HSE06+D3 predicts that an ultrathin sheet of TiHfS$_{2}$Se$_{2}$ (space group Pm) (1-layer slab) has an electron affinity (EA) of 5.2 eV.
DFT (r2SCAN) gives In$_{3}$Hg$_{2}$Li$_{3}$Se$_{6}$S$_{2}$ (space group P1) a polycrystalline shear wave velocity of 1.701 km/s and a Debye temperature Θ$_{D}$ from the average sound velocity of 191.3 K.
DFT (r2SCAN) predicts that Ca2Al3 (space group Fdd2) has an E$_{form}$ of -0.3 eV/atom.
DFT-PBEsol predicts that Ti2TaNb3 (space group P-1) has a density of states N(E) averaged over approximately E$_{F}$ ± 0.4 eV of 1.461 states/eV per atom.
r2SCAN+SOC predicts that the (10-11) face of W$_{3}$Ta$_{2}$ (space group R-3m) (15.0 Å thin film) (remark: doubtful: it includes the strain energy of another functional's geometry) has a surface formation energy of 3.7 J/m².
DFT-PBEsol gives a V$_\text{Ru}$ (q = 0) center (site 1 of 2) in Ru$_{2}$WNbO$_{8}$ (space group Pmmm) (36-atom simulation cell) a density of states N(E) averaged over approximately E$_{F}$ ± 0.4 eV of 0.549 states/eV per atom.
hybrid DFT (HSE06) gives the (100) surface of TaNb2Ge2 (space group P4/mbm) (3.4 Å film) (remark: doubtful: it includes the strain energy of another functional's geometry) a surface formation energy of 2.6 J/m².
r2SCAN+SOC predicts that the (010) face of Sn$_{4}$Au$_{2}$Pd (space group C2/m) (4.2 Å thin film) (remark: doubtful: it includes the strain energy of another functional's geometry) has a surface formation energy of 0.7 J/m².
AM05 gives the (11-20) face of Mo$_{2}$ZrSiC$_{4}$ (space group P3m1) (3.4 Å thin film) a density of states N(E) averaged over approximately E$_{F}$ ± 0.2 eV of 0.635 states/eV per atom.
r2SCANh predicts that Ga substituting for In in Mg2AgInSe4 (space group I-42m) (1 in 5) has a computed largest energy gap near the Fermi level of 2.404 eV and a computed energy gap between occupied and unoccupied states of 2.404 eV.
DFT (r2SCAN) gives the (101) face of AgAuZr$_{4}$ (space group P4/mmm) (12.5 Å thin film) a mean nearest-neighbor separation of 2.968 angstrom, a vertical distance between the film's topmost and bottommost nuclei of 11.23 angstrom and a shortest interatomic distance d$_{min}$ of 2.913 angstrom.
r2SCAN+rVV10 gives an ultrathin sheet of TiHf$_{3}$S$_{3}$Se$_{5}$ (space group Pm) (1-layer slab) an electron affinity (EA) of 5.4 eV.
HSE06+D3(BJ) predicts that CoNbTe$_{2}$ (space group Cmce) has a computed E$_{gap}$ of 0.0 eV.
hybrid DFT (HSE06) gives Sn$_{3}$Au$_{4}$ (space group I-43d) a density of states N(E) averaged over approximately E$_{F}$ ± 0.4 eV of 0.317 states/eV per atom.
DFT-PBEsol gives a V$_\text{Pb}$ (q = 0) center (site 2 of 2) in SnTiPb$_{2}$O$_{6}$ (space group R3) (relative to the pure elements, supercell of 30 atoms) a formation energy E$_{f}$ of 3.9 eV.
DFT (r2SCAN) gives a V$_\text{Ge}$ (q = 0) center in MoWGeSi$_{3}$ (space group P4/mmm) (relative to the pure elements, supercell of 48 atoms) a formation energy E$_{f}$ of 2.1 eV.
DFT-PBEsol predicts that Co5 Nb1 Ru1 W1 (space group Pmm2) has a density of states N(E) averaged over approximately E$_{F}$ ± 0.4 eV of 0.956 states/eV per atom.
r2SCAN+rVV10 gives PdPt$_{2}$Co$_{5}$ (space group R3m) a density of states N(E) averaged over approximately E$_{F}$ ± 0.4 eV of 0.895 states/eV per atom, a spin polarization ratio near the Fermi energy of -66.99 % and a highest spin moment of any atom of 2.115 μ_B.
hybrid DFT (HSE06) predicts that Pd$_{3}$Mg$_{4}$ (space group R-3) (remark: doubtful) has a density of states N(E) averaged over approximately E$_{F}$ ± 0.4 eV of 0.326 states/eV per atom.
HSEsol gives BiPtYb (space group F-43m) a density of states N(E) averaged over approximately E$_{F}$ ± 0.4 eV of 1.190 states/eV per atom.
DFT (r2SCAN) predicts that AuCuRu$_{4}$Sc$_{6}$ (space group I4/mmm) has a V/N of 17 Å³ per atom.
hybrid DFT (HSE06) predicts that S substituting for O (6-fold site) in Ca2Ga2O5 (space group Ima2) (1 in 20) has a cell length a of 14.50 angstrom, a b-axis length of 5.750 angstrom, a c of 5.478 angstrom, a mean dopant-site bond length (CN = 2) of 2.261 angstrom and a ΔV/V (per-atom volumes) of 4.784 %.
rMS-RPBEl gives an In$_\text{Si}$ center in MgCa$_{2}$Li$_{4}$Si$_{2}$N$_{6}$ (space group C2/m) (1 of 4 replaced) a computed largest energy gap near the Fermi level of 3.002 eV and a computed energy gap between occupied and unoccupied states of 0.000 eV.
PBEsol+DMFT gives ZrTiPd (space group I4mm) a long-time d-shell moment in the paramagnet (maximum over sites) of 0.169 μ_B, a maximum equal-time d-shell moment of 1.651 μ_B and a mass enhancement m*/m of 1.111.
DFT-PBEsol predicts that a vanadium-on-Zr substitution in ordered Hf$_{0.5}$Zr$_{0.5}$Ir$_{3}$ (space group P4/mmm) (1 of 4 replaced) has a ΔE$_{sub}$ of 1.0 eV.
hybrid DFT (HSE06) gives Sn5Ge7 (space group P-4m2) a density of states N(E) averaged over approximately E$_{F}$ ± 0.4 eV of 0.053 states/eV per atom.
DFT-PBEsol predicts that the (110) face of Zn$_{2}$PtCo (space group Fm-3m) (4.2 Å thin film) has a density of states N(E) averaged over approximately E$_{F}$ ± 0.2 eV of 1.158 states/eV per atom, a spin polarization ratio near the Fermi energy of -66.51 % and a highest spin moment of any atom of 1.315 μ_B.
vdW-DF2 gives the (11-20) face of PdCs$_{2}$TeO$_{6}$ (space group P-3m1) (6.4 Å thin film) a computed smallest valence-to-conduction band gap at the same k-point of 2.380 eV.
DFT (r2SCAN) gives Ga$_{3}$In$_{12}$Si$_{2}$N$_{13}$ (space group P1) (short dopant–dopant distance) a shortest Si–Si distance of 2.443 angstrom.
MS-PBEl predicts that Ag4Sn (space group I4/m) has a density of states N(E) averaged over approximately E$_{F}$ ± 0.2 eV of 0.263 states/eV per atom.
hybrid DFT (HSE06) predicts that the (110) surface of IrRhCoAl3 (space group P4mm) (4.2 Å film) (remark: doubtful: the k-mesh, or the interpolation on it, may be too coarse) has a vacuum work function of 4.8 eV.
DFT-PBEsol predicts that zirconium at the americium position in hexagonal RbAmCO$_5$ (space group P6$_3$/mmc) (16.7% Zr doping) has a net spin magnetic moment per cell of 19 μ_B and a highest spin moment of any atom of 3.208 μ_B.